First-principles data

Within r2SCAN, Al at the Σ3 (111)[1-10] symmetric tilt grain boundary in fcc Ir (one solute atom per 0.77 nm²) (remark: not checked against measurements) is found to have a segregation energy to the free surface, referenced to a substitutional solute in bulk Ir, most favourable site on either fracture surface (negative favours segregation) of -0.35 eV.